Computed values

Q: What does G0W0@ωB97X-D3(BJ)//ωB97X-D3(BJ) give for gaseous MoCl5(OSiMe3) (name: pentachloro(trimethylsiloxo)molybdenum) (remark: not checked against measurements)?
A: The binding energy of occupied level 1, counted from the highest, with levels of like energy grouped is 10.5 eV, the binding energy of occupied level 2, counted from the highest, with levels of like energy grouped is 11.1 eV, the binding energy of occupied level 3, counted from the highest, with levels of like energy grouped is 11.4 eV, the binding energy of occupied level 4, counted from the highest, with levels of like energy grouped is 11.4 eV, the binding energy of occupied level 5, counted from the highest, with levels of like energy grouped is 11.4 eV and the binding energy of occupied level 6, counted from the highest, with levels of like energy grouped is 11.5 eV.

Task: estimate the G0W0@ωB97X-D3(BJ)//ωB97X-D3(BJ) result for gaseous SiH2ClBr (name: bromochlorosilane).
Answer: binding energy of occupied level 1, counted from the highest, with levels of like energy grouped 11.3 eV, binding energy of occupied level 2, counted from the highest, with levels of like energy grouped 12.2 eV, binding energy of occupied level 3, counted from the highest, with levels of like energy grouped 13.8 eV, binding energy of occupied level 4, counted from the highest, with levels of like energy grouped 14.3 eV, binding energy of occupied level 5, counted from the highest, with levels of like energy grouped 14.4 eV and binding energy of occupied level 6, counted from the highest, with levels of like energy grouped 18.4 eV

Task: estimate the G0W0@ωB97X-D3(BJ)//ωB97X-D3(BJ) result for gaseous InBr3(OMe2) (name: tribromo(dimethyl ether)indium).
Answer: binding energy of occupied level 1, counted from the highest, with levels of like energy grouped 10.5 eV

Task: estimate the G0W0@ωB97X-D3(BJ)//ωB97X-D3(BJ) result for gaseous PH2(CF3) (name: (trifluoromethyl)phosphine).
Answer: binding energy of occupied level 1, counted from the highest, with levels of like energy grouped 11.2 eV, binding energy of occupied level 2, counted from the highest, with levels of like energy grouped 13.4 eV, binding energy of occupied level 3, counted from the highest, with levels of like energy grouped 14.4 eV, binding energy of occupied level 4, counted from the highest, with levels of like energy grouped 15.3 eV, binding energy of occupied level 5, counted from the highest, with levels of like energy grouped 16.0 eV and binding energy of occupied level 6, counted from the highest, with levels of like energy grouped 17.0 eV